According to r2SCAN+SOC, CoPtGe [F$\bar{4}$3m, No. 216] has a density of states within about 0.2 eV of the Fermi level of 0.509 states/eV per atom.

According to HSEsol, Y$_{3}$MoRu$_{4}$ [P4/mmm, No. 123] has a density of states within about 0.2 eV of the Fermi level of 0.375 states/eV per atom.

At the DFT (PBEsol) level, W5Mo3 [P4/mmm] shows a density of states within about 0.2 eV of the Fermi level of 0.485 states/eV per atom.

At the DFT-LDA level, CaLiScIn [F-43m] shows a density of states within about 0.2 eV of the Fermi level of 0.754 states/eV per atom and a mean Fermi velocity of 2.906 10⁵ m/s.

According to HSE06 hybrid DFT, BaRh$_{2}$Si [R$\bar{3}$m, No. 166] has a density of states within about 0.2 eV of the Fermi level of 0.291 states/eV per atom and a mean Fermi velocity of 5.752 10⁵ m/s.

At the PBEsol+SOC level, CaFe2Si2 [I4/mmm] (-1% uniaxial strain along [100]) shows a density of states within about 0.2 eV of the Fermi level of 0.862 states/eV per atom, a largest spin moment on one atom of 1.486 μB and a largest orbital moment on one atom, in size of 0.044 μB.

According to HSE06 hybrid DFT, SrMgAl$_{3}$ [I$\bar{4}$m2, No. 119] has a density of states within about 0.2 eV of the Fermi level of 0.225 states/eV per atom, a shear modulus (Hill average) of 39.33 GPa, a Young's modulus (Hill average) of 93.75 GPa, an elastic constant C11 of 86.33 GPa, an elastic constant C12 of 32.18 GPa and an elastic constant C13 of 27.52 GPa.

According to PBEsol+SOC, RuCoAl [Cmcm, No. 63] has a density of states within about 0.2 eV of the Fermi level of 1.036 states/eV per atom, a largest spin moment on one atom of 1.602 μB and a largest orbital moment on one atom, in size of 0.086 μB.

At the HSE06 hybrid DFT level, Ni$_{6}$GaAs [P4/mmm, No. 123] shows a density of states within about 0.2 eV of the Fermi level of 0.417 states/eV per atom.

At the DFT (PBEsol) level, Y$_{2}$In$_{2}$S [R$\bar{3}$m, No. 166] (under biaxial strain of +2% in the (0001) plane, other dimensions fixed) shows a density of states within about 0.2 eV of the Fermi level of 0.632 states/eV per atom, an energy relative to the unstrained cell of 7.332 meV/atom and a mean in-plane stress, positive in tension of 2.184 GPa.

At the TASK level, PtAu [R$\bar{3}$m, No. 166] shows a density of states within about 0.2 eV of the Fermi level of 0.490 states/eV per atom and a mean Fermi velocity of 7.512 10⁵ m/s.

At the WC level, CaLa [P4/nmm, No. 129] shows a density of states within about 0.2 eV of the Fermi level of 1.257 states/eV per atom.

At the DFT-LDA level, PbGe$_{4}$C [P3m1, No. 156] (constrained to the SnGe$_{4}$C lattice) shows a density of states within about 0.2 eV of the Fermi level of 0.251 states/eV per atom.

At the LAK level, Rh2IrAl3 [P4/mmm] shows a density of states within about 0.2 eV of the Fermi level of 0.232 states/eV per atom.

At the DFT (PBEsol) level, L10 NbIr (ε_[100] = -0.5%, uniaxial) shows a density of states within about 0.2 eV of the Fermi level of 0.811 states/eV per atom, a mean Fermi velocity of 6.217 10⁵ m/s, an energy relative to the unstrained cell of 0.586 meV/atom and a uniaxial stress, positive in tension of -1.959 GPa.

At the r2SCAN meta-GGA level, D022 vanadium trialuminide [I4/mmm, No. 139] (-0.5% equibiaxial strain in (110)) shows a density of states within about 0.2 eV of the Fermi level of 0.212 states/eV per atom, a mean Fermi velocity of 2.030 10⁵ m/s, an energy relative to the unstrained cell of 0.788 meV/atom and a mean in-plane stress, positive in tension of -1.779 GPa.

At the optB88-vdW level, Cu$_{7}$Te [Fm$\bar{3}$m, No. 225] shows a density of states within about 0.2 eV of the Fermi level of 0.388 states/eV per atom.

At the DFT-LDA level, Ir$_{4}$RhAl$_{5}$ [P4/m, No. 83] shows a density of states within about 0.2 eV of the Fermi level of 0.295 states/eV per atom.

According to optB86b-vdW, Mg$_{2}$ZrPt$_{3}$ [P4/mmm, No. 123] (remark: doubtful) has a density of states within about 0.2 eV of the Fermi level of 0.487 states/eV per atom.

At the HISS level, MgInCu$_{4}$ [F$\bar{4}$3m, No. 216] shows a density of states within about 0.2 eV of the Fermi level of 0.376 states/eV per atom.

At the HSE03+SOC level, SrPdAs [P63/mmc] (on the lattice of SrPdP) shows a density of states within about 0.2 eV of the Fermi level of 0.393 states/eV per atom.

According to HISS, Ta$_{4}$Mo [R$\bar{3}$m, No. 166] (ε_[11$\bar{2}$0] = +2.25%, uniaxial) has a density of states within about 0.2 eV of the Fermi level of 0.796 states/eV per atom, an energy relative to the unstrained cell of 6.017 meV/atom and a uniaxial stress, positive in tension of 5.160 GPa.

According to DFT-LDA, Ta$_{4}$Cr [I4/m, No. 87] has a density of states within about 0.2 eV of the Fermi level of 1.137 states/eV per atom.

According to HLE17, TaS$_{4}$ [P4/mcc, No. 124] has a density of states within about 0.2 eV of the Fermi level of 0.230 states/eV per atom.